Simulation summary

formula, case, functional, remark, charge state with the lowest formation energy at every Fermi level in the Si₀.₇₅Ge₀.₂₅ gap [e]
O vacancy in the near-interface region of SiO₂ on strained Si₀.₇₅Ge₀.₂₅(001) (matched to Si), 5.6 Å into the amorphous SiO2 from interface 1, DFT-r2SCAN, one site in one model; shallow levels aren't counted, 0.00